DFT results

Q: What does PBEsol give for monoclinic TaNbVC2N (Pm, monoclinic)?
A: The E_form is -0.4 eV per atom.